DFT results

We ran transition-state theory with Eckart tunneling on ωB97M-V//ωB97X-D3(BJ) on the gas-phase abstraction reaction of H atoms with SiH$_{2}$Cl$_{2}$ to give SiHCl$_{2}$ and H$_{2}$ and found that its log10 of the per-collision reaction probability at 100 °C in the high-pressure limit is -3.7, its log10 of the per-collision reaction probability at 200 °C in the high-pressure limit is -3.2, its log10 of the per-collision reaction probability at 300 °C in the high-pressure limit is -2.9 and its log10 of the per-collision reaction probability at 400 °C in the high-pressure limit is -2.7. When one N2 molecule in compacted amorphous SiO$_{2}$ (deepest energy well in a single cell, centered 2.56 Å from the closest atom of the undisturbed matrix, with a closest contact of 2.74 Å between N and O) is calculated with PBE0-D3(BJ) on r²SCAN+rVV10 geometries (remark: not checked against measurements; the glass is a bond-switching model), the binding energy of the dissolved species in the host (free gas as zero, negative if bound) is 0.06 eV. When a Ga atom (bonded to 4 O; 2.95 Å from the defect) at interstitial H (charge +1; as a hydroxyl; nearest metals In at 2.7 Å, In at 2.8 Å, In at 2.8 Å, Ga at 3.0 Å and In at 3.2 Å) in indium gallium oxide (amorphous, 3 In per 1 Ga) is calculated with DFT (r2SCAN) (remark: such values missed their lab check; a learned potential made the glass; includes a lasting rearrangement of the glass), the ⁷¹Ga NMR quadrupolar coupling parameter C_Q is 17.8 MHz and the electric field gradient asymmetry parameter is 0.44. We ran transition-state theory on HSE06-D3(BJ)//r²SCAN+rVV10 on the reaction SiH3CH3(g) → SiH2CH3* + H* (dissociative adsorption) at the two atoms of one dimer (bare Si and bare Si) on clean Si(001)-(2×1) under +3.0% biaxial strain (2.51 nm² slab cell) (remark: r2SCAN+rVV10 missed its lab check on barriers) and found that its log10(rate/s⁻¹) per free site from the gas at 1 Torr, 400 °C is 4.7, its log10(rate/s⁻¹) per free site from the gas at 1 Torr, 600 °C is 4.1, its log10(rate/s⁻¹) per free site from the gas at 1 Torr, 800 °C is 3.7, its log10(rate/s⁻¹) per free site from the gas at 1 Torr, 1000 °C is 3.5, its log k (base 10, s⁻¹) referenced to the adsorbed state, T = 400 °C is 10.4 and its log k (base 10, s⁻¹) referenced to the adsorbed state, T = 600 °C is 10.8. We ran PBE0-D3(BJ) on gaseous [NiI2]2 (remark: a ground state's spin is unsure) and found that its closest Ni-I separation between the central atom and its ligands is 2.417 Å, its longest center-to-ligand Ni-I distance is 2.743 Å, its central Ni atomic charge from intrinsic atomic orbitals is 0.92 e, its q$_{Bader}$(Ni), central atom is 0.77 e and its distance between the two central atoms is 2.710 Å. When HfCl4 adsorbed on a full inhibitor layer of butyl(dimethylamino)dimethylsilane (bound by SiMe2(nBu)(NMe2) → SiC8H20N* + ½ H2; 1.3 per nm²), less one molecule per cell, on clean Cu(111) (in-plane cell area 1.48 nm², pressure of the gas 10 Pa) is calculated with transition-state theory on rev-vdW-DF2//r²SCAN+rVV10 (remark: not checked against measurements; with estimated vibrations), the log10(equilibrium coverage) of the molecularly adsorbed species at 250 °C, as a fraction of sites and with reactions neglected is -3.2. When interstitial O in amorphous In-Ga oxide (In:Ga = 1:2) (at a site where it rests at charge 0 as a peroxide ion, with O bonded to Ga at 1.91 Å, Ga at 1.94 Å, and O bonded to Ga at 1.99 Å, Ga at 2.03 Å, Fermi level at the conduction band minimum, against ½O2) is calculated with hybrid DFT (HSE06) (remark: a learned potential made the glass; not checked against measurements, and a related check on crystals missed; one site in one model), the charged-state formation energy (q = 0) is 1.06 eV and the charged-state formation energy (q = -2) is -0.94 eV. When the reaction Ru(chd)* → Ru(cyclo[CH2CHCHCHCHCH])* + H* on Ru(10-15) (chd: 1,3-cyclohexadiene) is calculated with harmonic transition-state theory on optB88-vdW//rev-vdW-DF2 (remark: the same calculation in rev-vdW-DF2 missed its lab check on barriers), the log10 of the forward rate constant in s⁻¹ at 200 °C is 10.3, the log10 of the forward rate constant in s⁻¹ at 300 °C is 10.8, the log10 of the forward rate constant in s⁻¹ at 400 °C is 11.1 and the log10 of the reverse reaction rate per site in s⁻¹ at unit coverages and 300 °C is 6.1. We ran r²SCAN+rVV10 on adsorbed CHF$_{3}$ on amorphous Al$_{2}$O$_{3}$ at an OH coverage of 7.2 groups per nm² (molecularly adsorbed at 0.90 per nm²) (remark: one small patch, and a learned potential made the glass; the surface is metastable, as it has a lower form) and found that its total Bader charge summed over the adsorbate atoms, net of nuclear charge is -0.03 e and its adsorbate-induced shift of the vacuum level is 0.03 eV. When a single Ir adatom at a B-type step on Ir(111) with Zn in every other edge site is calculated with r²SCAN+rVV10 (remark: this method missed its lab check on metal adatoms; the program warned about an electronic state; the added element's arrangement is assumed; one such structure, met by chance), the free-atom-referenced adsorption energy once the atom has entered or restructured the surface is -7.473 eV. When a Hf atom (bonded to 8 O at 2.04 to 2.42 Å; 5.2 Å into the amorphous HfO2 from the interface) in a stack of a-HfO$_{2}$ on a-In$_{3}$GaZn$_{2}$O$_{8}$ is calculated with PBEsol ΔSCF on HSE06 geometries (remark: atoms' shifts narrowly missed their lab check; one small model of the interface; the frozen core made Hf's shifts 21% too large in test molecules), the hafnium 4f binding energy minus its average over the interior of the amorphous HfO$_{2}$ layer is -0.35 eV, the initial-state Hf 4f CLS (vs. a-HfO$_{2}$ interior average) is -0.33 eV and the final-state part of the Hf 4f CLS (vs. a-HfO$_{2}$ interior mean) is -0.02 eV. When CH$_{2}$CH* → CH$_{2}$C* + H* on Al/Sc-terminated Al$_{3}$Sc(111) is calculated with rev-vdW-DF2, the carbon-hydrogen distance in the activated complex (bond being broken) is 1.61 Å, the modulus of the imaginary harmonic frequency of the transition structure on a rigid slab is 1158 cm-1, the net adsorbate charge at the transition state from Bader analysis is -1.87 e and the zero-point energy correction to the forward activation energy is -0.15 eV. We ran r²SCAN with semicore states on a Ga atom (bonded to 4 O at 1.82 to 1.88 Å) in amorphous In-Ga-Zn-O (In:Ga:Zn = 1:3:2) (defect-free quenched configuration #1) (remark: such values missed their lab check; a learned potential made the glass; the sign means little, as η is near 1) and found that its ⁷¹Ga NMR quadrupolar coupling parameter C_Q is -16.0 MHz. We ran RPBE//rev-vdW-DF2 on the reaction 8 AlH3(N(CH3)3)(g) + TaI5(g) → Al3Ta(s) + 5 AlH2I(g) + 8 N(CH3)3(g) + 7 H2(g) (remark: this method missed its lab check, putting depositions too far uphill) and found that its electronic reaction energy ΔE$_{r}$ is -0.32 eV, its reaction free energy ΔG(T = 200 °C, p$_{i}$ = 1 bar for each gas) is -8.07 eV, its reaction free energy ΔG(T = 300 °C, p$_{i}$ = 1 bar for each gas) is -9.53 eV and its reaction free energy ΔG(T = 400 °C, p$_{i}$ = 1 bar for each gas) is -10.99 eV. We ran transition-state theory on HSE06-D3(BJ)//r²SCAN+rVV10 on the reaction O-H* + APTES → O-Si(OEt)2(C3H8N)* + EtOH (APTES = (3-aminopropyl)triethoxysilane) on amorphous HfO2 with 6.7 OH per nm² (1.19 nm² cell, gas at 10 Pa) (remark: r2SCAN+rVV10 missed its lab check on sticking probabilities; one patch of a glass that a learned potential made; with estimated vibrations) and found that its log10 of the site-normalized net reaction rate in s⁻¹ at 150 °C, with competing channels neglected is 0.7, its log10 of the site-normalized net reaction rate in s⁻¹ at 250 °C, with competing channels neglected is 2.8, its log10 of the site-normalized net reaction rate in s⁻¹ at 350 °C, with competing channels neglected is 3.8 and its log10 of the site-normalized net reaction rate in s⁻¹ at 450 °C, with competing channels neglected is 3.0. When gaseous BiMe2(OH) is calculated with PBE0-D3(BJ), the d(Bi-C), centre to ligand is 2.237 Å, the d(Bi-O), centre to ligand is 2.086 Å, the central Bi atomic charge from intrinsic atomic orbitals is 0.98 e and the q$_{Bader}$(Bi), central atom is 1.22 e. When an N atom (bonded to 1 Al at 1.83 Å and 3 Ga at 1.93 to 1.96 Å; 1.1 Å into the GaN from the interface at the N face (000-1) of GaN) in a stack of GaN(0001) with an overlayer of Al$_{2}$O$_{3}$ is calculated with r²SCAN ΔSCF on HSE06 geometries (remark: atoms' shifts narrowly missed their lab check; one small model of the interface; the glass has partly ordered), the N 1s core-level shift with respect to the mean binding energy in the GaN interior is -0.04 eV. When an O atom (bonded to C, and to 2 Mo of the surface) of intact adsorbed hexafluoroacetylacetone (enol) on clean Mo(110) (surface concentration Γ = 0.89 nm⁻²) is calculated with r²SCAN ΔSCF on r²SCAN+rVV10 geometries (remark: not checked against measurements), the core-level O 1s binding-energy shift (relative to O bonded to C in gaseous Hhfac, after adding the adsorbate-free surface's work function) is -2.88 eV, the initial-state part of the O 1s shift (relative to O bonded to C in gaseous Hhfac, after adding the adsorbate-free surface's work function) is 0.23 eV and the final-state (screening) part of the O 1s shift (relative to O bonded to C in gaseous Hhfac, after adding the adsorbate-free surface's work function) is -3.11 eV. We ran harmonic transition-state theory on RPBE//rev-vdW-DF2 on the reaction Ti(N(CH3)2)2* + H* → Ti(N(CH3)2)* + HN(CH3)2* on Si/Ti-terminated Ti5Si3(0001) (remark: the program warned about an electronic state; its magnetic state may differ from rev-vdW-DF2's; the saddle is only one stage's, and another may be higher; DFT didn't follow the whole path) and found that its log10 of the reverse reaction rate per site in s⁻¹ at unit coverages and 300 °C is 8.7. We ran r²SCAN+rVV10//rev-vdW-DF2 on gaseous CuC7H12N3 in the saturated vapor over solid Cu2(C7H12N3)2 (C7H12N3 has SMILES C1CN=C2[N-]CCCN2C1) (molecular solid crystallizing in P21/c, primitive cell containing 2 formula units) (remark: the same calculation in rev-vdW-DF2 missed its lab check on differences between like compounds; melting and decomposition are ignored; a very soft mode may overstate the entropy and pressure) and found that its mole fraction in the saturated vapor at a total pressure of 1 Torr is 1.8e-13. We ran transition-state theory on HSE06-D3(BJ)//r²SCAN+rVV10 on the etch step (*N)HfF3 + H2O(g) → *NH + HfF3(OH)(g) (H2O breaking the last Hf-N back bond; once the site has reacted with 2 HF; Hf in place of the reacting Si atom; the site also has a dative bond to *NH2) on β-phase Si$_{3}$N$_{4}$ (0001) surface functionalized with NH$_{2}$ at 6.0 groups/nm² and NH at 6.0 groups/nm² (periodic slab with a lateral area of 1.50 nm²) (remark: r2SCAN+rVV10 missed its lab check on barriers; the products lie above the transition state) and found that its log10(r/s⁻¹) for barrier crossing per vacant site from the gas at 1 Torr and 25 °C is -2.2, its log10(r/s⁻¹) for barrier crossing per vacant site from the gas at 1 Torr and 250 °C is -0.8, its log10(r/s⁻¹) for barrier crossing per vacant site from the gas at 1 Torr and 600 °C is 0.0, its decadic logarithm of the barrier-crossing rate constant in s⁻¹ from the adsorbed state at 25 °C is 3.2, its decadic logarithm of the barrier-crossing rate constant in s⁻¹ from the adsorbed state at 250 °C is 7.1 and its decadic logarithm of the barrier-crossing rate constant in s⁻¹ from the adsorbed state at 600 °C is 9.1. We ran optB88-vdW//rev-vdW-DF2 on F atom transfer from adsorbed RuF4 to the Al-terminated RuAl(100) surface, leaving RuF3* (remark: this method puts whole depositions too far uphill) and found that its ΔE$_{rxn}$ (species adsorbed separately) is 0.16 eV. When hexagonal Pt$_{2}$B (space group P6$_{3}$/mmc, no. 194) (after r2SCAN structural relaxation) is calculated with r²SCAN + SOC (remark: the lattice has imaginary phonons at 295 K in one or more functionals), the a-axis ρ₀λ figure of merit in the constant-mean-free-path approximation is 8.70 ×10⁻¹⁶ Ω m², the c-axis ρ₀λ figure of merit in the constant-mean-free-path approximation is 11.7 ×10⁻¹⁶ Ω m² and the ρλ product (constant mean free path, from the direction-averaged conductivity) is 9.51 ×10⁻¹⁶ Ω m². When orthorhombic Ba$_{3}$Sn$_{5}$ (space group Cmcm, no. 63) (DFT-r2SCAN optimised structure, b$_{0}$ < a$_{0}$ < c$_{0}$) is calculated with hybrid DFT (HSE06), the a-axis ρ₀λ figure of merit in the constant-mean-free-path approximation is 49.7 ×10⁻¹⁶ Ω m², the ρ₀λ product along b (constant mean free path approximation) is 38.1 ×10⁻¹⁶ Ω m², the c-axis ρ₀λ figure of merit in the constant-mean-free-path approximation is 35.5 ×10⁻¹⁶ Ω m² and the ρλ product (constant mean free path, from the direction-averaged conductivity) is 40.2 ×10⁻¹⁶ Ω m². When the reaction CH3CH* → CH3C* + H* on Si-terminated NiSi2(111) is calculated with RPBE//rev-vdW-DF2 (remark: not checked against measurements), the ΔE$_{rxn}$ (species adsorbed separately) is 0.51 eV. When an O atom (bonded to 1 In and 3 Zn; 3.61 Å from the defect) at interstitial H (charge -1; as a hydroxyl; nearest metals Ga at 2.4 Å, Zn at 2.5 Å, Ga at 3.1 Å, Ga at 3.6 Å and Zn at 3.6 Å) in low-density a-InGaZnO$_{4}$ model with ρ = 5.24 g·cm⁻³ is calculated with LAK on r²SCAN geometries (remark: such values missed their lab check; a learned potential made the glass; it may ionize in a larger cell; metals trap two of the electrons, and in HSE06 such forms are almost never as stable as charge +1; includes a lasting rearrangement of the glass), the ¹⁷O NMR quadrupolar coupling parameter C_Q is -3.06 MHz. When the reaction Ru(EtCp)2 → Ru(EtCp)* + EtCp* (Ru(EtCp)2 = bis(ethylcyclopentadienyl)ruthenium) on hydroxylated monoclinic ZrO2(-111), with 4.5 bridging OH per nm² (1.33 nm² cell) is calculated with ωB97M-V//r²SCAN+rVV10 (remark: r2SCAN+rVV10 missed its lab check on barriers; the saddle may be that of another motion), the energy barrier with respect to the adsorbed state is 2.65 eV and the transition-state energy referenced to the reactants at infinite separation is 1.46 eV. When an O atom (bonded to 2 Si at 1.62 to 1.63 Å with an angle of 120°; 2.7 Å from the defect's centre; 5.8 Å into the amorphous SiO2 from the interface) at an O vacancy (charge 0; 5.1 Å into the amorphous SiO2 from the interface) in a stack of (111)Si/SiO$_{2}$ structure is calculated with PBEsol ΔSCF on HSE06 geometries (remark: atoms' shifts narrowly missed their lab check; one small model of the interface), the O 1s binding energy shift with respect to the same atom without the defect is 0.12 eV, the contribution of initial-state effects to the oxygen 1s XPS shift compared with the same atom without the defect is 0.22 eV and the final-state (screening) contribution to the O 1s binding energy shift relative to the same atom in the defect-free structure is -0.10 eV. We ran LAK ΔSCF on r²SCAN geometries on a Hf atom (bonded to 6 O at 1.98 to 2.17 Å; 3.4 Å into the monoclinic HfO2(001) from the electrode's outer plane) in a stack of monoclinic-phase HfO$_{2}$(001) capacitor with TaC(001) electrodes (remark: atoms' shifts narrowly missed their lab check; one small model of the interface; a final state screened by an electron from the metal, up to 1 eV under the poorly screened one; the oxide's binding energies are probably too high) and found that its ΔE$_{B}$(Hf 4f) relative to HfF$_{4}$ vapor (solid referred to the Fermi level, vapor to the vacuum level) is -8.27 eV. When interstitial Mg in amorphous Si$_{2}$N$_{2}$O (q = 0, ensemble mean over amorphous models, lowest-energy site in each) is calculated with PBEsol on r²SCAN geometries (remark: not checked against measurements; a learned potential made the glass; the guest binds to a flaw of the glass in some cells; the glass settled further in some cells; this method may prefer other sites), the insertion energy relative to bulk Mg is -0.87 eV and the solution energy relative to an isolated Mg atom is -2.58 eV. We ran rev-vdW-DF2 on r²SCAN+rVV10 geometries on single titanium adatom on suspended monolayer GaS without defects (remark: the same calculation in r2SCAN+rVV10 missed its lab check; the highest hop lies on one face, not in the crossing) and found that its energy of the transition state for crossing the sheet, with the free atom as zero is -1.42 eV. We ran ωB97M-V//PBE0-D3(BJ) on the gas-phase reaction Bi(NEtMe)3 → Bi(NHMe)(NEtMe)2 + C2H4 (remark: not checked against measurements) and found that its reaction enthalpy at 298 K is 82.6 kJ mol⁻¹, its Gibbs energy change on reaction at 298 K and 1 bar is 31 kJ mol⁻¹, its Gibbs energy change on reaction at 500 K and 1 bar is -5 kJ mol⁻¹ and its Gibbs energy change on reaction at 700 K and 1 bar is -41 kJ mol⁻¹.